We ran RPBE on Sn substituting for Al at the Σ3 (112)[11̄0] symmetric tilt grain boundary in RhAl with the CsCl structure (1 solute atom per 0.87 nm²) (remark: not checked against measurements) and found that its minimum segregation energy over all sites, relative to a substitutional site in bulk RhAl (negative if bound) is -0.83 eV.